DFT results

amorphous InGaZnO4 of low density (5.24 g/cm³), In atom (with a share of the trapped electrons; neighbours O at 2.15, 2.26 and 2.30 Å; nearest metal In at 2.97 Å; 2.27 Å from the defect) at an O vacancy holding one H (charge -1; as H on metal; the missing O was bonded to 2 In and 2 Zn; nearest metals Zn at 2.1 Å, In at 2.2 Å, In at 2.3 Å, Zn at 2.3 Å and Ga at 3.4 Å) by LAK ΔSCF on r2SCAN geometries (remark: not checked against measurements; a learned potential made the glass; it may ionize in a larger cell; metals trap two of the electrons, and in HSE06 such forms are almost never as stable as charge +1; without the cell's charged background, about 0.2 eV higher per unit of positive charge) => core-level In 3d binding-energy shift (relative to its element's mean in the defect-free film) -0.20 eV
N2H4 adsorbed on hydroxylated monoclinic HfO2(-111), with 2.3 terminal OH and 2.3 bridging OH per nm², coverage 0.76 per nm², intact by ωB97M-V//r2SCAN+rVV10 (remark: not checked against measurements) => adsorption energy (negative if bound) -1.75 eV
methylated amorphous SiO2 (a model of SiOCH), with 2.8 Si-CH3 and 1.4 OH per nm², reaction O-H* + Ru(EtCp)(dmpd) → O-Ru(EtCp)* + Hdmpd (Ru(EtCp)(dmpd) = (2,4-dimethylpentadienyl)(ethylcyclopentadienyl)ruthenium) at a full inhibitor layer of acetic acid (bound by AcOH + OH* → C2H3O2* + H2O; 0.7 per nm²), 1.45 nm² cell, gas at 10 Pa by transition-state theory on r2SCAN+rVV10 (remark: not checked against measurements; one patch of a glass that a learned potential made; the slab may have a lower form; with estimated vibrations) => Arrhenius activation energy of desorption of the gaseous product (250 °C) 1.37 eV, log10 of the prefactor of desorption of the gaseous product in s⁻¹ (250 °C) 19.7, log10 of the rate constant of desorption of the gaseous product in s⁻¹ (250 °C) 6.6
one Ir atom on free-standing monolayer 1T-PtS2 with two S vacancies, one in each face and as close as they can be by HSE06+rVV10 on r2SCAN+rVV10 geometries (remark: the same calculation in r2SCAN+rVV10 missed its lab check; the empty opening is metastable) => energy relative to the free atom (at the transition state for passing through) -3.81 eV, energy relative to an adatom on the pristine sheet (at the transition state for passing through) -0.71 eV